Computed values

Mn4Se8Sn (R-3m), non-spin-polarized by rMS-RPBEl → electronic density of states near the Fermi level (within about 0.4 eV) 1.469 states/eV per atom
HfNi6Ge6 (P6/mmm), -1.5% biaxial strain in the (0001) plane by hybrid DFT (HSE06) → average volume per atom 12.9 A^3/atom
Ge2In4La3 (C2/m) by HSEsol → average volume per atom 26.6 A^3/atom
CdCu7S5Se3 (P3m1) by DFT (r2SCAN) → electronic density of states near the Fermi level (within about 0.4 eV) 0.729 states/eV per atom
CuGaMgTe3 (Cm) by DFT (r2SCAN) → theoretical electronic band gap 0.65 eV
Mo4N4Ta (I4/m) by r2SCAN+SOC → average volume per atom 10.8 A^3/atom
AuCuRb2Te2 (C2/m) by hybrid DFT (HSE06) → average volume per atom 40.5 A^3/atom
Ag2AlBiO4 (P2/m) by DFT-PBEsol (remark: doubtful) → hole conductivity effective mass (directional harmonic mean) 0.829 m0
AsCs2PSr2 (P4mm) by DFT (r2SCAN) → elastic stiffness c33 33.80 GPa, elastic stiffness c44 4.21 GPa, polycrystalline Poisson's ratio ν (Hill average) 0.309, longitudinal sound velocity v_l (polycrystalline) 2.896 km s⁻¹, transverse elastic wave velocity in the polycrystal 1.523 km s⁻¹, Θ_D (elastic) 147.8 K
Fe5B2Si (I4/mcm), at 6 GPa by DFT-PBEsol → a-axis length 5.430 Å, cell parameter along the c axis 10.03 Å, D_calc 7.388 g/cm^3, mean nearest-neighbour (NN) spacing 2.080 Å, shortest Fe–neighbor distance in the first coordination shell 2.100 Å, maximum distance from Fe to its first-shell neighbors 2.154 Å [experiment: Fe5B2Si (Cr5B3 type, I4/mcm) at ambient pressure: a = 5.54, c = 10.32 Å]
A15 Mo3Al (Pm-3n), +2.25% biaxial strain in the (111) plane by MGGAC (remark: doubtful: the average over energy may be far from the value at the Fermi level itself, and can even change the other way) → electronic density of states near the Fermi level (within about 0.2 eV) 0.477 states/eV per atom
BiHPbZn (P3m1) by optPBE-vdW → theoretical electronic band gap 0.00 eV